| compound | space group | case | functional | remark | workfunction [eV] |
|---|---|---|---|---|---|
| Pd₂Au₂Ag₃(110) | #12 | 3.7 Å film | optB88-vdW | - | 5.03 |
| Fe₃PtNi₂ | - | (110) film, about 7 Å thick (on the ordered crystal's own axes), with Ru for the outermost Fe | HSE06 | doubtful | 4.83 |
| CoCu₂Al | - | (11-20) film, about 8 Å thick | PBEsol | - | 4.30 |
| Ir₃Zn₇(100) | #12 | 20.0 Å film | HSE06 | - | 4.76 |
| HfCu₂(112̄0) | #191 | 12.7 Å film | r2SCAN+rVV10 | - | 4.41 |
| NbIrB₃(001) | #63 | 7.9 Å film | r2SCAN | - | 5.11 |
| Fe₃S(100) | #82 | 8.9 Å film | HSE06 | doubtful | 4.11 |
| BaFeRhAs₂(100) | #119 | 6.0 Å film | PBEsol | - | 3.63 |
| ScSb₃Se₄Te₂ | - | germanium substitutional on antimony (site 3 of 3) in a sheet, 1 in 6 | PBEsol | doubtful | 5.74 |
| Ru₂Co₃ | - | (001) film, about 13 Å thick ({110} on the underlying cubic axes), with Cu for the outermost Ru | vdW-DF-C09 | - | 4.48 |
| La2Ni2Ga | Cmmm | (110) surface, 11.3 Å film | HSE06 | - | 2.41 |
| YAu₂Ga₂(100) | #129 | 4.3 Å film | r2SCAN | doubtful: the cells may differ in a second way, such as a distortion that only some of them made, so their differences needn't come from the stated change | 4.12 |
| MgPt₂Al(100) | #139 | 4.1 Å film | vdW-DF-cx | doubtful | 3.97 |
| YZr2N3 | I4/mmm | (001) surface, 7.0 Å film | HSE06 | doubtful | 2.34 |
| Sr₃NBi(112̄0) | #194 | 7.2 Å film | PBEsol | - | 2.66 |
| V2W | - | (10-10) film, about 11 Å thick ({211} on the underlying cubic axes), with Nb for the outermost V | PBEsol | - | 3.68 |